Computed values

compound	case	theory	remark	electric quadrupole interaction constant C_Q(⁶⁷Zn) [MHz]	asymmetry η<sub>Q</sub> of the quadrupole coupling tensor
amorphous InZnO_x (In/Zn = 1/5)	Zn atom (neighbours O at 1.92, 1.94 and 2.14 Å; H at 1.62 Å; nearest metal Zn at 2.66 Å; 1.62 Å from the defect) at interstitial H (charge -1; as H on metal; nearest metals Zn at 1.6 Å, Zn at 1.9 Å, Zn at 2.1 Å, Zn at 3.0 Å and Zn at 3.1 Å)	HSE06 on r²SCAN geometries	such values missed their lab check; a learned potential made the glass; usually not the lowest form at this charge	27.1	0.30
amorphous In-Zn oxide (In:Zn = 1:2)	Zn atom (neighbours O at 1.96, 2.00, 2.03 and 2.04 Å; nearest metal Zn at 2.60 Å; 2.56 Å from the defect) at interstitial H (charge +1; as a hydroxyl; nearest metals Zn at 2.5 Å, Zn at 2.6 Å, Zn at 2.6 Å, Zn at 2.7 Å and Zn at 2.9 Å)	LAK on r²SCAN geometries	such values missed their lab check; a learned potential made the glass	24.8	0.45